First-principles data

When Li₆Mg₆In₆Te₁₇Se (P1) is calculated with HSE06 hybrid DFT, the computed least direct gap is 2.25 eV and the computed band gap with spin-orbit coupling is 2.01 eV.

When Mg₃ZnTe₄ (I4̄2m) is calculated with HSE06 hybrid DFT, the computed least direct gap is 2.98 eV and the computed band gap with spin-orbit coupling is 2.69 eV.

When ScInI₆ (R3) is calculated with HSE06 hybrid DFT, the computed least direct gap is 2.54 eV and the computed band gap with spin-orbit coupling is 2.12 eV.

We ran PBE0 on CaC2-type barium peroxide and found that its computed least direct gap is 4.48 eV, its density is 5.67 g/cm³ and its energy above competing phases is -207 meV/atom. In experiments on it, the density is 5.43 g/cm³ (tetragonal).

We ran HSE06 hybrid DFT on In₄GeTe₃S (Pa3̄) and found that its computed least direct gap is 1.38 eV.

When NaSrCu2ScTiS6 (P21) is calculated with HSE06 hybrid DFT, the computed least direct gap is 1.25 eV and the computed band gap with spin-orbit coupling is 1.12 eV.

We ran HSE06 hybrid DFT on SrLaSbS₄ (Pnma) and found that its computed least direct gap is 2.15 eV and its computed band gap with spin-orbit coupling is 1.99 eV.

We ran HSEsol on Sr₆Ge₂OS (P2₁/c) and found that its computed least direct gap is 1.14 eV, its computed band gap with spin-orbit coupling is 1.12 eV, its density is 4.15 g/cm³ and its energy above competing phases is 67 meV/atom.